First-principles data

Compound & Space group & Case & expt. & Method & Remark & Result \\
\hline
Zn & Fm-3m & (001) surface, 9.6 Å film & - & DFT (PBEsol) & doubtful & distance between the film's outermost nuclei 7.753 Å \\
monoclinic chromium(II) fluoride & P21/c & (0 0 1) surface, d_slab = 4.7 Å & - & r2SCAN meta-GGA & - & largest spin moment on one atom 3.767 μB \\
Mn3Sn & P63/mmc & (0001) surface, 4.2 Å film & - & DFT (PBEsol) & - & surface energy 1.80 J/m² \\
orthorhombic Ru2IrCuAl4 & Pmmm & neutral missing iridium atom, relative to the pure elements, supercell of 32 atoms & - & DFT (PBE) & - & formation energy 1.88 eV \\
SrPd2P2 & I4/mmm & (100) surface, 4.2 Å film & - & DFT-LDA & doubtful & density of states within about 0.2 eV of the Fermi level 0.301 states/eV per atom \\
LiFeP & P4/nmm & - & - & DFT (PBE) & - & density of states within about 0.4 eV of the Fermi level 0.517 states/eV per atom \\
orthorhombic HfWO5 & Pmc21 & neutral tungsten-on-hafnium antisite defect, 28-atom supercell & - & DFT (PBEsol) & doubtful: the moment doesn't fit the electron count, so bands are partly filled on this k-mesh & net spin moment of the cell 1.333 μB; largest spin moment on one atom 0.292 μB \\
HfZrSi2 & Pmc21 & (010) surface, 15.9 Å film & - & MACE-MPA-0 (machine-learned potential) & - & surface energy 2.23 J/m² \\
InGa3AlAs5 & Cm & (010) surface, 8.3 Å film & - & DFT (PBE) & - & surface energy 0.55 J/m² \\
monoclinic Mn2Fe5Co & C2/m & - & - & PET-OMat-S (machine-learned potential) & - & transverse speed of sound in a polycrystal 3.175 km/s; elastic Debye temperature 468.5 K \\
Ga4Al2N3P3 & P3m1 & neutral P vacancy (site 3 of 3), 36-atom cell & - & DFT (PBE) & - & theoretical gap between filled and empty levels 0.000 eV \\
diamond cubic silicon & - & (1 1 1) surface, 18.9 Å layer with hydrogen surface passivation & bulk Si (cubic, Fd-3m): band gap 1.12 eV (298 K) & r2SCAN meta-GGA & - & theoretical band gap 1.07 eV \\